* Cs3RbTl2H6 in #164: r²SCAN+rVV10 shifted to the HSE06 gap static refractive index n(0) 2.06, optical permittivity ε_opt 4.25, refractive index at 589 nm 2.26, Δn(λ → ∞) 0.017, birefringence at 589 nm 0.047, photon energy hν at the 1 per micron onset of direct absorption 2.53 eV
* FrPt2Se3 in #166: r²SCAN+rVV10 shifted to the HSE06 gap static refractive index n(0) 2.90, optical permittivity ε_opt 8.42, refractive index at 589 nm 3.86, Δn(λ → ∞) 0.602, birefringence at 589 nm 1.569, photon energy hν at the 1 per micron onset of direct absorption 1.87 eV
* wurtzite magnesium selenide in #186: r²SCAN+rVV10 shifted to the HSE06 gap static refractive index n(0) 2.09, optical permittivity ε_opt 4.35, refractive index at 589 nm 2.17, Δn(λ → ∞) 0.016, birefringence at 589 nm 0.020, Abbe number (νd) 19 [experiment: MgSe (rock salt, Fm-3m): refractive index = 2.44 (at 589 nm); MgSe (rock-salt, Fm-3m): electronic permittivity = 5.95]
* Sn2Se3S in #2: r²SCAN+rVV10 shifted to the HSE06 gap static refractive index n(0) 2.85, optical permittivity ε_opt 8.14, refractive index at 589 nm 3.18, Δn(λ → ∞) 0.174, birefringence at 589 nm 0.200, photon energy hν at the 1 per micron onset of direct absorption 1.77 eV
* hexagonal WSi2 in P6222: r²SCAN shifted to the HSE06 gap static refractive index n(0) 4.89, optical permittivity ε_opt 23.9, refractive index at 589 nm 5.88, Δn(λ → ∞) 0.067, birefringence at 589 nm 0.834, photon energy hν at the 1 per micron onset of direct absorption 1.23 eV [experiment: WSi2 (C11b, I4/mmm): refractive index = 3.793 (single crystal, at 400 nm, in the basal plane, reflectivity and ellipsometry)]
* Li2CuHgF8 in #12: r²SCAN shifted to the HSE06 gap static refractive index n(0) 1.98, optical permittivity ε_opt 3.91, refractive index at 589 nm 2.96, Δn(λ → ∞) 0.917, birefringence at 589 nm 2.830, photon energy hν at the 1 per micron onset of direct absorption 2.16 eV
* C18H10F2N2O4 in P-1: r²SCAN+rVV10 shifted to the HSE06 gap static refractive index n(0) 1.96, optical permittivity ε_opt 3.86, refractive index at 589 nm 2.18, Δn(λ → ∞) 0.567, birefringence at 589 nm 0.773, photon energy hν at the 1 per micron onset of direct absorption 2.27 eV
* Ca2HfMoO6 in #14: r²SCAN+U shifted to the HSE06 gap static refractive index n(0) 2.17, optical permittivity ε_opt 4.71, refractive index at 589 nm 2.25, Δn(λ → ∞) 0.063, birefringence at 589 nm 0.030, photon energy hν at the 1 per micron onset of direct absorption 1.91 eV
* Sb4(P2Se6)3 in #14: r²SCAN+rVV10 shifted to the HSE06 gap static refractive index n(0) 3.04, optical permittivity ε_opt 9.26, refractive index at 589 nm 3.62, Δn(λ → ∞) 0.228, birefringence at 589 nm 0.365, photon energy hν at the 1 per micron onset of direct absorption 2.23 eV
* LiFeGe2O6 in #15: r²SCAN+U shifted to the HSE06 gap static refractive index n(0) 1.88, optical permittivity ε_opt 3.52, refractive index at 589 nm 1.92, Δn(λ → ∞) 0.021, birefringence at 589 nm 0.025, Abbe number (νd) 28
* PtSnO4 in #109: r²SCAN shifted to the HSE06 gap static refractive index n(0) 2.36, optical permittivity ε_opt 5.58, refractive index at 589 nm 2.48, Δn(λ → ∞) 0.129, birefringence at 589 nm 0.124, photon energy hν at the 1 per micron onset of direct absorption 2.97 eV
* RbNaNpCl5 in #15: r²SCAN+rVV10 shifted to the HSE06 gap static refractive index n(0) 1.61, optical permittivity ε_opt 2.59, refractive index at 589 nm 1.63, Δn(λ → ∞) 0.021, birefringence at 589 nm 0.023, Abbe number (νd) 40
* KSrLaBr6 in #163: r²SCAN+rVV10 shifted to the HSE06 gap static refractive index n(0) 1.70, optical permittivity ε_opt 2.88, refractive index at 589 nm 1.72, Δn(λ → ∞) 0.021, birefringence at 589 nm 0.022, Abbe number (νd) 36
* C10H6Br2Cl4CuN2 in #15: r²SCAN+rVV10 shifted to the HSE06 gap static refractive index n(0) 1.81, optical permittivity ε_opt 3.27, refractive index at 589 nm 1.86, Δn(λ → ∞) 0.185, birefringence at 589 nm 0.188, Abbe number (νd) 21
* Ba4LaTiNb3O15 in #156: r²SCAN shifted to the HSE06 gap static refractive index n(0) 2.16, optical permittivity ε_opt 4.67, refractive index at 589 nm 2.22, Δn(λ → ∞) 0.090, birefringence at 589 nm 0.099, Abbe number (νd) 26
* Rb2Ag2ZrSe3S in #1: r²SCAN+rVV10 shifted to the HSE06 gap static refractive index n(0) 2.28, optical permittivity ε_opt 5.19, refractive index at 589 nm 2.43, Δn(λ → ∞) 0.052, birefringence at 589 nm 0.061, Abbe number (νd) 10
* TiSb(PO4)3 in #161: r²SCAN shifted to the HSE06 gap static refractive index n(0) 1.71, optical permittivity ε_opt 2.92, refractive index at 589 nm 1.74, Δn(λ → ∞) 0.012, birefringence at 589 nm 0.014, Abbe number (νd) 29
* ZrBr2Cl2 in P2/c: r²SCAN+rVV10 shifted to the HSE06 gap static refractive index n(0) 1.98, optical permittivity ε_opt 3.93, refractive index at 589 nm 2.05, Δn(λ → ∞) 0.061, birefringence at 589 nm 0.073, Abbe number (νd) 19
* thorium(IV) phosphide in #220: r²SCAN shifted to the HSE06 gap static refractive index n(0) 4.22, optical permittivity ε_opt 17.8, refractive index at 589 nm 3.92, photon energy hν at the 1 per micron onset of direct absorption 0.90 eV, calculated absorption onset energy minus bandgap 0.22 eV, photon energy hν at the 10 per micron onset of direct absorption 1.32 eV
* NiV3(PO4)4 in #6: r²SCAN+U shifted to the HSE06 gap static refractive index n(0) 2.00, optical permittivity ε_opt 4.01, refractive index at 589 nm 1.46, Δn(λ → ∞) 0.237, birefringence at 589 nm 1.055, photon energy hν at the 1 per micron onset of direct absorption 1.58 eV
* Ca2PbSnCl8 in P2/m: r²SCAN+rVV10 shifted to the HSE06 gap static refractive index n(0) 1.89, optical permittivity ε_opt 3.56, refractive index at 589 nm 1.94, Δn(λ → ∞) 0.037, birefringence at 589 nm 0.040, Abbe number (νd) 23
* Ni2FePaO6 in #146: r²SCAN+U shifted to the HSE06 gap static refractive index n(0) 2.21, optical permittivity ε_opt 4.90, refractive index at 589 nm 2.30, Δn(λ → ∞) 0.014, birefringence at 589 nm 0.014, Abbe number (νd) 19
* C12H10N2O7S2Zn2 in #2: r²SCAN+rVV10 shifted to the HSE06 gap static refractive index n(0) 1.86, optical permittivity ε_opt 3.45, refractive index at 589 nm 1.92, Δn(λ → ∞) 0.439, birefringence at 589 nm 0.518, Abbe number (νd) 17
* Cs3MnF7 in P4/mbm: r²SCAN+U shifted to the HSE06 gap static refractive index n(0) 1.57, optical permittivity ε_opt 2.46, refractive index at 589 nm 1.59, Δn(λ → ∞) 0.004, birefringence at 589 nm 0.005, Abbe number (νd) 49
* Ta2Ru3Sn2 in #160: r²SCAN shifted to the HSE06 gap static refractive index n(0) 4.65, optical permittivity ε_opt 21.7, refractive index at 589 nm 6.37, Δn(λ → ∞) 0.104, birefringence at 589 nm 0.517, photon energy hν at the 1 per micron onset of direct absorption 1.56 eV
* Tl2CdSiS4 in #121: r²SCAN+rVV10 shifted to the HSE06 gap static refractive index n(0) 2.64, optical permittivity ε_opt 6.98, refractive index at 589 nm 2.91, Δn(λ → ∞) 0.156, birefringence at 589 nm 0.190, photon energy hν at the 1 per micron onset of direct absorption 2.47 eV
* MgBeO2 in #33: r²SCAN shifted to the HSE06 gap static refractive index n(0) 1.66, optical permittivity ε_opt 2.75, refractive index at 589 nm 1.67, Δn(λ → ∞) 0.007, birefringence at 589 nm 0.007, Abbe number (νd) 68
* LiV2O5 in #31: r²SCAN+U shifted to the HSE06 gap static refractive index n(0) 2.15, optical permittivity ε_opt 4.63, refractive index at 589 nm 2.35, Δn(λ → ∞) 0.299, birefringence at 589 nm 0.591, photon energy hν at the 1 per micron onset of direct absorption 2.70 eV
* CaAu2SiTe4 in I222: r²SCAN+rVV10 shifted to the HSE06 gap static refractive index n(0) 2.99, optical permittivity ε_opt 8.96, refractive index at 589 nm 3.56, Δn(λ → ∞) 0.413, birefringence at 589 nm 0.718, photon energy hν at the 1 per micron onset of direct absorption 1.97 eV
* C22H28Ag2N4O10S2 in P-1: r²SCAN+rVV10 shifted to the HSE06 gap static refractive index n(0) 1.76, optical permittivity ε_opt 3.09, refractive index at 589 nm 1.81, Δn(λ → ∞) 0.359, birefringence at 589 nm 0.419, Abbe number (νd) 20
* Sr3LaNb3O12 in #146: r²SCAN shifted to the HSE06 gap static refractive index n(0) 2.10, optical permittivity ε_opt 4.41, refractive index at 589 nm 2.15, Δn(λ → ∞) 0.140, birefringence at 589 nm 0.151, Abbe number (νd) 30
* K3DyBi2Se6 in #12: r²SCAN+rVV10 shifted to the HSE06 gap static refractive index n(0) 2.72, optical permittivity ε_opt 7.38, refractive index at 589 nm 3.04, Δn(λ → ∞) 0.264, birefringence at 589 nm 0.415, photon energy hν at the 1 per micron onset of direct absorption 2.94 eV